crystal & space group & system & theory & remark & result \\
\hline
SF6 adsorbed on α-cristobalite SiO2(101) with 4.9 single silanols per nm² & - & coverage 0.61 per nm², intact & r2SCAN+rVV10 & - & q$_{ads}$ (Bader, net) -0.02 e; E$_{vac}$(after adsorption) − E$_{vac}$(before adsorption) -0.02 eV \\
amorphous oxide of Ga and Zn in the atomic ratio 1:5 & - & Zn atom (bonded to 4 O; 3.84 Å from the defect) (the lower in coupling of 2 such) at an O vacancy holding two H (charge +2; as one H on metal and a hydroxyl; the missing O was bonded to 4 Zn; nearest metals Zn at 2.1 Å, Zn at 2.2 Å, Zn at 2.3 Å, Zn at 2.8 Å and Zn at 3.7 Å) & LAK on r2SCAN geometries & such values missed their lab check; a learned potential made the glass & ⁶⁷Zn quadrupole coupling C_Q (eQV_zz/h) -26.2 MHz \\
thermal-mode ALD of WSi$_2$, step 1 WCl$_5$, step 2 SiH$_3$CH$_3$, on the Si-terminated tetragonal WSi$_2$(112) growth surface & - & doses: 10 Pa for 2 s then 100 Pa for 10 s, with 5 s purges & a mean-field microkinetic model on optB88-vdW//rev-vdW-DF2 (worse than guessing on published processes) & this model missed its lab check; some by-products' volatility is assumed; saturation is unsure, as dense layers rebuild the surface; no growth of WSi2, with solid WC favoured; that may be false, as this functional puts deposition too far uphill & net growth per cycle (GPC) of Si at 200 °C 0.00 atoms/nm²; net growth per cycle (GPC) of W at 200 °C 0.00 atoms/nm² \\
(0001) face of beta-Si$_3$N$_4$ carrying 6.0 NH$_2$ and 6.0 NH groups per square nanometer & - & etch step (*N)2(*NH)Si(CH3) + H2O(g) → (*N)2Si(CH3)(OH)···*NH2 (H2O adding across the Si-N back bond (to *NH)), in-plane cell area of 1.50 nm² & RPBE//r2SCAN+rVV10 & not checked against measurements & adsorption energy of the pre-reaction complex (negative if exothermic) -0.07 eV; relative energy of the product (separated reactants = 0) 1.89 eV \\
Be/O co-substituted wurtzite GaN (4.17% of cation sites Be, 4.17% of anion sites O) & - & 0 GPa, Ga$_{46}$Be$_2$N$_{46}$O$_2$ quasirandom supercell, single configuration & DFT-r2SCAN & not checked against measurements & thickness-mode electromechanical coupling coefficient kt² 1.6 % \\
an isolated pair of neutral Ne and Sr atoms & - & lowest electronic state found & scalar-relativistic r2SCAN & - & HOMO energy at 1.8 Å -3.28 eV; HOMO energy at 2 Å -3.30 eV; HOMO energy at 2.2 Å -3.32 eV; HOMO energy at 2.4 Å -3.35 eV; HOMO energy at 2.6 Å -3.38 eV; HOMO energy at 2.8 Å -3.41 eV \\
W$_2$CoB$_2$ & #71 & relaxed using the r2SCAN functional, a the shortest axis and c the longest & DFT-PBEsol & - & areal ballistic conductance for transport normal to the (111) plane 0.715 ×10¹⁵ S/m² \\
the reaction Al(acac)(CH3)* → Al(acac)* + CH3* on Co(0001) & - & acac: acetylacetonate & harmonic transition-state theory on RPBE//rev-vdW-DF2 & - & log10 of the forward rate coefficient in s⁻¹ at 200 °C 1.8; log10 of the forward rate coefficient in s⁻¹ at 300 °C 3.7; log10 of the forward rate coefficient in s⁻¹ at 400 °C 5.0; log10(k$_{rev}$/s⁻¹) at 300 °C, per site at unit coverages -4.2 \\